Simulation summary

formula, symmetry, case, theory, remark, result
D019 Co₃Mo, -, -, r2SCAN+rVV10, -, "near-Fermi-level density of states (DOS, window half-width ≈ 0.4 eV) 0.708 states/eV per atom; spin polarization around the Fermi energy 1.18 %; maximum local spin moment 0.823 μ_B"
CoFeTaTi, F4̄3m, -, PBEsol, -, "near-Fermi-level density of states (DOS, window half-width ≈ 0.4 eV) 0.942 states/eV per atom; spin polarization around the Fermi energy 27.09 %; maximum local spin moment 1.032 μ_B"
Ge₃Si₄C₃, Cm, -, SOGGA, -, "near-Fermi-level density of states (DOS, window half-width ≈ 0.4 eV) 0.150 states/eV per atom"
RuRhZnSn, F-43m, "neutral Sn-on-Rh antisite, 32-atom cell", PBEsol, -, "near-Fermi-level density of states (DOS, window half-width ≈ 0.4 eV) 0.325 states/eV per atom"
Pt₂B, Fddd, "neutral Pt vacancy, 24-atom simulation cell", r2SCAN-L, -, "near-Fermi-level density of states (DOS, window half-width ≈ 0.4 eV) 0.283 states/eV per atom"
WCuBa₂O₆, I4/mmm, "N dopant on an O site (5-fold site), 1 out of 24", PBEsol, "doubtful: the moment doesn't fit the electron count, so bands are partly filled on this k-mesh", "near-Fermi-level density of states (DOS, window half-width ≈ 0.4 eV) 0.246 states/eV per atom; spin polarization around the Fermi energy -28.56 %; M_tot per cell 2.393 μ_B; maximum local spin moment 0.685 μ_B"
Hf10Ge7, P-31m, "neutral Hf vacancy (site 3 of 3), 34-atom cell", HSE12s, -, "near-Fermi-level density of states (DOS, window half-width ≈ 0.4 eV) 0.458 states/eV per atom"
HfTiN2, P-3m1, -, PBEsol, -, "near-Fermi-level density of states (DOS, window half-width ≈ 0.4 eV) 0.351 states/eV per atom"
AlPt₄La₂Si₃, C222, "neutral Al self-interstitial, 30-atom simulation cell", PBEsol, -, "near-Fermi-level density of states (DOS, window half-width ≈ 0.4 eV) 0.433 states/eV per atom"
Nb₂TaHf₃C₆, C2/m, -, HSE12s, -, "near-Fermi-level density of states (DOS, window half-width ≈ 0.4 eV) 0.250 states/eV per atom"
ZrCoZnIn, F-43m, "neutral In-on-Zn antisite, 32-atom cell", LDA, -, "near-Fermi-level density of states (DOS, window half-width ≈ 0.4 eV) 0.422 states/eV per atom"
Co₂NiTe₄, I4₁/amd, "neutral Co vacancy, 28-atom simulation cell", AM05, -, "near-Fermi-level density of states (DOS, window half-width ≈ 0.4 eV) 0.626 states/eV per atom"
BiIn₂Pd₈, Cmmm, -, optB86b-vdW, -, "near-Fermi-level density of states (DOS, window half-width ≈ 0.4 eV) 0.477 states/eV per atom"
T′-phase CuLa₂O₄, -, -, EV93, -, "near-Fermi-level density of states (DOS, window half-width ≈ 0.4 eV) 0.176 states/eV per atom"
AgHgF6, P-1, "neutral Hg interstitial, 32-atom cell", r²SCAN, "doubtful: the average over energy may be far from the value at the Fermi level itself, and can even change the other way", "near-Fermi-level density of states (DOS, window half-width ≈ 0.4 eV) 0.219 states/eV per atom"
Ti₅HfN₅, C2/m, "Zr dopant on a Hf site, 1 out of 4", GAM, -, "near-Fermi-level density of states (DOS, window half-width ≈ 0.4 eV) 0.487 states/eV per atom"